Simulation summary

Crystal; Symmetry; Functional; Distance to the next valence band [eV]
trigonal O6Pt2Zr; P-31m, #162; r²SCAN; 0.00
LaCu4Ga; F-43m; r²SCAN; 0.95
CdSO4·H2O; P21/c; r²SCAN; 0.07
cubic F6Fr2NaSc; Fm-3m, #225; r²SCAN; 0.00
tetragonal AlPo2Tl; I4/mcm, #140; r²SCAN+rVV10; 0.16
tetragonal AcLiOS; P4/nmm, #129; r²SCAN; 0.00
orthorhombic BiCsO6U; Imma, #74; r²SCAN; 0.09
orthorhombic Ca3PSb; Cmcm, #63; r²SCAN+rVV10; 0.00
rhombohedral F4H7N; R3c, #161; r²SCAN+rVV10; 0.00
CsK4GaO4; Pbca; r²SCAN; 0.00
K2TiGeS5; Cmc21; r²SCAN+rVV10; 0.00
monoclinic H6KRb5; C2/m, #12; r²SCAN+rVV10; 0.04
triclinic C4H9CaCl2N3O11; P-1, #2; r²SCAN+rVV10; 0.04
tetragonal ordered BaW0.5Mo0.5O4; I-4, #82; r²SCAN; 0.00
tetragonal ordered Cs0.5Rb0.5SeH; I4/m, #87; r²SCAN+rVV10; 0.08
orthorhombic InMg2N4Nb; Pmn2_1, #31; r²SCAN; 0.00